BEEF-vdW gives the neutral Hf vacancy (next to 3 C and 3 N) in Hf<sub>6</sub>C<sub>3</sub>N<sub>2</sub>O [P-1] (supercell of 36 atoms) a density of states within about 0.4 eV of the Fermi energy of 0.212 states/eV per atom. DFT (PBEsol) gives Zn on the Al site (site 1 of 3) in AlAg [P3m1] (16.7% Zn-doped) a density of states within about 0.4 eV of the Fermi energy of 0.313 states/eV per atom. SOGGA predicts that SrMg4AgZn2 [R-3m] has a density of states within about 0.4 eV of the Fermi energy of 0.423 states/eV per atom. GFN1-xTB (tight binding) gives Mo<sub>3</sub>TaS<sub>6</sub>Se<sub>2</sub> [P-6m2] (remark: doubtful: it relaxed to a cell whose proportions differ from the given one's by over 8%) a density of states within about 0.4 eV of the Fermi energy of 0.255 states/eV per atom.